* TiAl in P4/mmm, free-standing 1.39 nm thick (111) film, Miller indices of the four-atom cell, 6-layer slab, 300 K, transport along [1-10], atomic-sphere projection: r²SCAN (remark: a lower magnetic state may have been missed; magnetic here, unlike the bulk, perhaps spuriously) fraction of the ballistic conductance carried by layer 1 from the top (Al/Ti) 13.8 %, fraction of the ballistic conductance carried by layer 2 from the top (Al/Ti) 18.3 %, fraction of the ballistic conductance carried by layer 3 from the top (Al/Ti) 17.9 %
* PtAl in P213, free-standing 0.73 nm thick (100) film, N = 6 layers, Al/Pt-terminated both sides, cleaved 0.92 Å above the next Al/Pt layer, O coverage 4.2 atoms/nm² (ordered, top face only), T = 300 K, current along the poorer-conducting in-plane <100> axis, resolved by projection on atomic spheres: r²SCAN relative contribution of adsorbed oxygen to the ballistic conductance 4.0 %, fraction of the ballistic conductance carried by layer 1 from the top (Al/Pt) 15.6 %, fraction of the ballistic conductance carried by layer 2 from the top (Al/Pt) 15.7 %, fraction of the ballistic conductance carried by layer 3 from the top (Al/Pt) 15.5 %, fraction of the ballistic conductance carried by layer 4 from the top (Al/Pt) 16.1 %, fraction of the ballistic conductance carried by layer 5 from the top (Al/Pt) 16.2 %
* Co in P63/mmc, free-standing 1.19 nm thick (0001) film, 6 atomic planes, ordered array of 9.6 Cl adatoms per nm² on the upper surface, at 300 K, current flow in the [11-20] direction, resolved by projecting onto atom-centered spheres: GGA-PBEsol (remark: the adsorbed atoms are so close that they probably repel and overlap) relative contribution of adsorbed chlorine to the ballistic conductance 3.6 %, fraction of the ballistic conductance carried by layer 1 from the top 17.5 %, fraction of the ballistic conductance carried by layer 2 from the top 13.8 %, fraction of the ballistic conductance carried by layer 3 from the top 15.2 %, fraction of the ballistic conductance carried by layer 4 from the top 17.3 %, fraction of the ballistic conductance carried by layer 5 from the top 13.9 %
* Al3Hf in I4/mmm, free-standing 0.81 nm thick (101) film, tI8 D0₂₂ lattice, 9-layer slab cut 0.90 Å above the next Al layer, Al termination top and bottom, at 300 K, current parallel to [010], sphere-projected per atom: r²SCAN (remark: partly reconstructed from the ideal cut) G_layer/G_total (ballistic, layer 1 from the top, Al) 5.5 %, G_layer/G_total (ballistic, layer 2 from the top, Al) 3.2 %, G_layer/G_total (ballistic, layer 3 from the top, Hf) 36.4 %, G_layer/G_total (ballistic, layer 4 from the top, Al) 2.8 %, G_layer/G_total (ballistic, layer 5 from the top, Al) 4.3 %
* Ir in Fm-3m, free-standing 1.33 nm thick (111) film, 6-layer slab at 300 K, current in the [10-1] direction, from site projections within atomic spheres: r²SCAN fraction of the ballistic conductance carried by layer 4 from the top 14.2 %, fraction of the ballistic conductance carried by layer 5 from the top 16.4 %, fraction of the ballistic conductance carried by layer 6 from the top 19.5 %
* TiSi in Pnma, free-standing 2.93 nm thick (100) film, 36 atomic layers thick, Ti surface and Si subsurface layers 0.86 Å apart on each side before relaxation, [010] transport at 300 K, resolved by projection onto atom-centered spheres: r²SCAN G_layer/G_total (ballistic, layer 7 from the top, Si) 0.3 %, G_layer/G_total (ballistic, layer 8 from the top, Ti) 4.9 %, G_layer/G_total (ballistic, layer 9 from the top, Ti) 4.9 %, G_layer/G_total (ballistic, layer 10 from the top, Si) 0.3 %, G_layer/G_total (ballistic, layer 11 from the top, Si) 0.3 %, G_layer/G_total (ballistic, layer 12 from the top, Ti) 4.5 %
* OsAl in Pm-3m, free-standing 2.97 nm thick (110) film, 14-layer slab at 300 K, current in the [001] direction, from site projections within atomic spheres: r²SCAN fraction of the ballistic conductance carried by layer 1 from the top (Al/Os) 8.7 %, fraction of the ballistic conductance carried by layer 2 from the top (Al/Os) 7.5 %, fraction of the ballistic conductance carried by layer 3 from the top (Al/Os) 6.1 %, fraction of the ballistic conductance carried by layer 4 from the top (Al/Os) 6.8 %, fraction of the ballistic conductance carried by layer 5 from the top (Al/Os) 7.1 %, fraction of the ballistic conductance carried by layer 6 from the top (Al/Os) 6.9 %
* TiN in Fm-3m, free-standing 1.84 nm diameter [110] nanowire, 84-atom Ti42N42 repeat unit, axial transport at 300 K, atomic-sphere projection: r²SCAN (remark: magnetic here, unlike the bulk, perhaps spuriously; the k-mesh may miscount a channel) ballistic conductance projected onto the under-coordinated atoms, normalised to the total 36.0 %
* CoSi in P213, free-standing 1.86 nm thick (110) film, 36 atomic planes, top and bottom surfaces Si-terminated, each truncated 0.58 Å outside the adjacent Co/Si plane, at 300 K with current in the [001] direction, site-projected within atomic spheres: r²SCAN (remark: magnetic here, unlike the bulk, perhaps spuriously; functionals differ widely on its moments) G_layer/G_total (ballistic, layer 25 from the top, Si) 0.2 %, fraction of the ballistic conductance carried by layer 26 from the top (Co/Si) 4.5 %, G_layer/G_total (ballistic, layer 27 from the top, Co) 4.1 %, G_layer/G_total (ballistic, layer 28 from the top, Co) 4.5 %, fraction of the ballistic conductance carried by layer 29 from the top (Co/Si) 3.8 %, G_layer/G_total (ballistic, layer 30 from the top, Si) 0.2 %
* Cu2Al3 in P-3m1, free-standing 1.23 nm thick (11-20) film, 6 atomic layers, 300 K, current along [0001], by projection on atomic spheres: r²SCAN fraction of the ballistic conductance carried by layer 1 from the top (Al/Cu) 16.0 %, fraction of the ballistic conductance carried by layer 2 from the top (Al/Cu) 15.5 %, fraction of the ballistic conductance carried by layer 3 from the top (Al/Cu) 18.5 %
* Mo in Im-3m, free-standing 1.78 nm thick (110) film, 8-layer slab at 300 K, current in the [1-1-1] direction, from site projections within atomic spheres: r²SCAN fraction of the ballistic conductance carried by layer 5 from the top 10.4 %, fraction of the ballistic conductance carried by layer 6 from the top 10.6 %
* PtSi in Pnma, free-standing 1.79 nm thick (001) film, 24 atomic layers thick, Si surface and Pt subsurface layers 0.66 Å apart on each side before relaxation, [010] transport at 300 K, resolved by projection onto atom-centered spheres: r²SCAN G_layer/G_total (ballistic, layer 1 from the top, Si) 4.2 %, G_layer/G_total (ballistic, layer 2 from the top, Pt) 7.7 %, G_layer/G_total (ballistic, layer 3 from the top, Pt) 6.3 %, G_layer/G_total (ballistic, layer 4 from the top, Si) 1.9 %, G_layer/G_total (ballistic, layer 5 from the top, Si) 1.6 %, G_layer/G_total (ballistic, layer 6 from the top, Pt) 6.1 %
* RuSi in Pm-3m, free-standing 3.06 nm thick (100) film, thickness 21 atomic layers, two Si-terminated surfaces, T = 300 K, I ∥ [010], resolved by atomic-sphere weights: r²SCAN G_layer/G_total (ballistic, layer 1 from the top, Si) 8.3 %, G_layer/G_total (ballistic, layer 2 from the top, Ru) 13.5 %, G_layer/G_total (ballistic, layer 3 from the top, Si) 1.6 %, G_layer/G_total (ballistic, layer 4 from the top, Ru) 6.9 %, G_layer/G_total (ballistic, layer 5 from the top, Si) 2.0 %, G_layer/G_total (ballistic, layer 6 from the top, Ru) 4.5 %
* VSi2 in P6222, free-standing 0.97 nm diameter [2-1-10] nanowire, 27-atom V9Si18 repeat unit, axial transport at 300 K, atomic-sphere projection: r²SCAN (remark: partly reconstructed from the ideal cut; magnetic here, unlike the bulk, perhaps spuriously) ballistic conductance projected onto the under-coordinated atoms, normalised to the total 73.0 %
* HfSi2 in Cmcm, free-standing 3.89 nm thick (010) film, 26 atomic layers, both faces Si-terminated and cut 2.10 Å above the next Hf layer, 300 K, current along [001], by projection on atomic spheres: r²SCAN G_layer/G_total (ballistic, layer 1 from the top, Si) 9.0 %, G_layer/G_total (ballistic, layer 2 from the top, Hf) 8.5 %, G_layer/G_total (ballistic, layer 3 from the top, Si) 1.5 %, G_layer/G_total (ballistic, layer 4 from the top, Si) 1.2 %, G_layer/G_total (ballistic, layer 5 from the top, Hf) 5.1 %, G_layer/G_total (ballistic, layer 6 from the top, Si) 2.0 %